Simulation summary

Compound  Case  Functional  Remark  Result
In-terminated InAs(001)/Al2O3 heterostructure  In atom (bonded to 1 H at 1.70 Å, 1 O at 2.13 Å and 2 As at 2.60 to 2.61 Å; 0.8 Å into the InAs from the interface) in a stack  r²SCAN ΔSCF on HSE06 geometries  atoms' shifts narrowly missed their lab check; one small model of the interface  In 3d binding energy shift relative to the average inside the InAs layer -0.33 eV
a-In–Ga–Zn–O with cation ratio In:Ga:Zn = 3:1:2  In atom (with a share of the trapped electrons; neighbours O at 2.11, 2.19, 2.27 and 2.34 Å; nearest metal Zn at 2.88 Å; 1.99 Å from the defect) at an O vacancy (charge 0; the missing O was bonded to 2 In and 2 Zn; nearest metals Zn at 1.7 Å, In at 2.0 Å, Zn at 2.3 Å, In at 2.5 Å and In at 3.2 Å)  r²SCAN ΔSCF  not checked against measurements; a learned potential made the glass; it may ionize in a larger cell  In 3d XPS binding energy shift vs. the mean over In atoms in the defect-free film -0.54 eV
amorphous form of InGaZnO4  In atom (neighbours O at 2.03, 2.16, 2.22 and 2.32 Å; H at 1.89 and 2.45 Å; nearest metal In at 3.13 Å; 1.89 Å from the defect) at an O vacancy holding two H (charge 0; as two H on metals; the missing O was bonded to 2 In and 1 Zn; nearest metals In at 2.0 Å, In at 2.4 Å, Zn at 3.2 Å, Ga at 3.3 Å and Ga at 3.6 Å)  r²SCAN ΔSCF  not checked against measurements; a learned potential made the glass  In 3d XPS binding energy shift vs. the mean over In atoms in the defect-free film 0.06 eV
a-In–Ga–Zn–O with cation ratio In:Ga:Zn = 2:1:2  In atom (neighbours O at 2.06, 2.11, 2.27 and 2.46 Å; H at 1.70 Å; nearest metal Ga at 3.28 Å; 1.7 Å from the defect) at an O vacancy holding one H (charge -1; as H on metal; the missing O was bonded to 3 In and 1 Ga; nearest metals Ga at 1.6 Å, In at 2.2 Å, In at 2.4 Å, In at 2.5 Å and Ga at 3.4 Å)  r²SCAN ΔSCF  not checked against measurements; a learned potential made the glass; it may ionize in a larger cell; metals trap two of the electrons, and in HSE06 such forms are almost never as stable as charge +1; includes a lasting rearrangement of the glass; without the cell's charged background, about 0.2 eV higher per unit of positive charge  In 3d XPS binding energy shift vs. the mean over In atoms in the defect-free film -0.26 eV